Simulation summary

1. ordered SrZr0.5Ti0.5O3 [Fm-3m]: vdW-DF3-opt2 cell volume per atom 13.1 Å^3/atom